Computed values

Task: estimate the r²SCAN+rVV10 result for amorphous Si48H29N23 at 2.464 g/cm³ (remark: a learned potential made the glass; this method failed its lab check; its conductivities tend to be low).
Answer: κ_AF at 600 K 0.897 W m⁻¹ K⁻¹